Simulation summary

SCAN+rVV10 gives MnCu5As [P4/mmm] (at 10 GPa) an electronic DOS in a window of about ±0.2 eV centered on the Fermi energy of 0.425 states/eV per atom, a spin polarization near the Fermi level of -17.58 % and a maximum local spin moment of 3.999 μ_B.